HfVGaC in P-6m2, No. 187
functional: PBE
calculated density: 9.12 g cm⁻³
E<sub>hull</sub> (compound itself excluded from the hull): 87 meV/atom
cohesive energy per atom: 6.12 eV/atom
density of states at the Fermi energy: 0.65 per eV per atom

W<sub>3</sub>NiB<sub>3</sub> in Cmcm, No. 63
functional: r²SCAN+rVV10
calculated density: 14.93 g cm⁻³
cohesive energy per atom: 7.45 eV/atom
density of states at the Fermi energy: 0.28 per eV per atom

LaIrSi<sub>3</sub> in I4mm, No. 107
functional: LDA
calculated density: 7.90 g cm⁻³
density of states at the Fermi energy: 0.32 per eV per atom

simple cubic arsenic
functional: r2SCAN
calculated density: 6.28 g cm⁻³
cohesive energy per atom: 2.71 eV/atom
density of states at the Fermi energy: 0.394 per eV per atom
observed: As (A7, R-3m): density 5.72 g/cm³ (298 K); As (R-3m): cohesive energy 2.96 eV per atom (0 K)

NaPa<sub>3</sub>O<sub>8</sub> in C2/m, No. 12
functional: optB86b-vdW
calculated density: 8.89 g cm⁻³

Ba2SiSe3F2 in Pnma
functional: r2SCAN
calculated density: 4.91 g cm⁻³
E<sub>hull</sub> (compound itself excluded from the hull): 28 meV/atom
cohesive energy per atom: 4.71 eV/atom

TaSi<sub>2</sub> (tantalum disilicide) in I4/mmm, No. 139
functional: PBE
calculated density: 8.89 g cm⁻³
E<sub>hull</sub> (compound itself excluded from the hull): 72 meV/atom
cohesive energy per atom: 6.16 eV/atom
density of states at the Fermi energy: 0.28 per eV per atom
observed: TaSi2 (C40, P6222): density 9140 kg/m³

Ti3Pd8In5 in Pm-3m
functional: r2SCAN
calculated density: 9.76 g cm⁻³
E<sub>hull</sub> (compound itself excluded from the hull): 5 meV/atom
cohesive energy per atom: 4.28 eV/atom
density of states at the Fermi energy: 0.51 per eV per atom

Ba<sub>2</sub>CaF<sub>6</sub> in I4/mmm, No. 139
functional: r2SCAN
calculated density: 4.50 g cm⁻³
E<sub>hull</sub> (compound itself excluded from the hull): 56 meV/atom
cohesive energy per atom: 5.42 eV/atom

Pt<sub>3</sub>PbP in P4mm, No. 99
functional: r2SCAN
calculated density: 14.88 g cm⁻³
cohesive energy per atom: 5.07 eV/atom
density of states at the Fermi energy: 0.547 per eV per atom

YBiBr<sub>6</sub> in R3, No. 146
functional: r²SCAN+rVV10
calculated density: 4.66 g cm⁻³
E<sub>hull</sub> (compound itself excluded from the hull): -1 meV/atom
cohesive energy per atom: 3.45 eV/atom

MnAgAs in P4/nmm
functional: r²SCAN+rVV10
calculated density: 6.96 g cm⁻³
cohesive energy per atom: 3.44 eV/atom

BaIn2Te in Cmcm
functional: r²SCAN+rVV10
calculated density: 5.69 g cm⁻³
E<sub>hull</sub> (compound itself excluded from the hull): 189 meV/atom
cohesive energy per atom: 3.37 eV/atom
density of states at the Fermi energy: 0.31 per eV per atom

BaTbFe<sub>2</sub>O<sub>5</sub> in Pmma, No. 51
functional: r2SCAN
calculated density: 7.04 g cm⁻³
E<sub>hull</sub> (compound itself excluded from the hull): 29 meV/atom

Nb2InC MAX phase in P63/mmc
functional: r²SCAN+rVV10
calculated density: 8.28 g cm⁻³
E<sub>hull</sub> (compound itself excluded from the hull): -60 meV/atom
cohesive energy per atom: 6.52 eV/atom
density of states at the Fermi energy: 0.42 per eV per atom
observed: density 8.3 g/cm³ (theoretical density from lattice parameters)

Sc<sub>2</sub>SeSI<sub>2</sub> in Pmm2, No. 25
functional: vdW-DF-cx
calculated density: 4.28 g cm⁻³
E<sub>hull</sub> (compound itself excluded from the hull): 10 meV/atom

La6SnSb in Fm-3m
functional: PBE
calculated density: 7.01 g cm⁻³
E<sub>hull</sub> (compound itself excluded from the hull): 27 meV/atom
cohesive energy per atom: 4.46 eV/atom
density of states at the Fermi energy: 1.32 per eV per atom

NaLiNi<sub>2</sub>Ge<sub>2</sub> in P4mm, No. 99
functional: r2SCAN
calculated density: 4.71 g cm⁻³
E<sub>hull</sub> (compound itself excluded from the hull): 46 meV/atom
cohesive energy per atom: 3.56 eV/atom
density of states at the Fermi energy: 0.36 per eV per atom

K<sub>2</sub>TaNbO<sub>6</sub> in Cm, No. 8
functional: r2SCAN
calculated density: 5.79 g cm⁻³
E<sub>hull</sub> (compound itself excluded from the hull): 1 meV/atom
cohesive energy per atom: 6.16 eV/atom

Bi<sub>2</sub>MoO<sub>6</sub> in Aea2, No. 41
functional: r2SCAN
calculated density: 7.99 g cm⁻³
E<sub>hull</sub> (compound itself excluded from the hull): -18 meV/atom
cohesive energy per atom: 4.77 eV/atom
observed: Bi2MoO6 (γ, koechlinite, Pca21): density 8.26 g/cm³ (pycnometry)

Bi<sub>3</sub>O<sub>4</sub>Cl in P4/mmm, No. 123
functional: r²SCAN+rVV10
calculated density: 8.77 g cm⁻³
E<sub>hull</sub> (compound itself excluded from the hull): -10 meV/atom
cohesive energy per atom: 3.96 eV/atom

LiCaCd in Pnma, No. 62
functional: r2SCAN
calculated density: 3.42 g cm⁻³
E<sub>hull</sub> (compound itself excluded from the hull): 12 meV/atom
cohesive energy per atom: 1.82 eV/atom
density of states at the Fermi energy: 0.65 per eV per atom

CsBePO4 in Pnma
functional: r²SCAN+rVV10
calculated density: 4.03 g cm⁻³
E<sub>hull</sub> (compound itself excluded from the hull): -93 meV/atom
cohesive energy per atom: 5.55 eV/atom

B<sub>2</sub>S<sub>2</sub>O<sub>9</sub> in C2, No. 5
functional: r²SCAN+rVV10
calculated density: 2.81 g cm⁻³
E<sub>hull</sub> (compound itself excluded from the hull): -56 meV/atom
cohesive energy per atom: 5.20 eV/atom